DFT results

At the r2SCAN+rVV10//rev-vdW-DF2 level, the CCCH(O)CCHCH ring adsorbed on Mo(111) (remark: the same calculation in rev-vdW-DF2 missed its lab check) shows a ΔE_form with H2O, CH4 and H2 gases as the energy reference of 6.94 eV.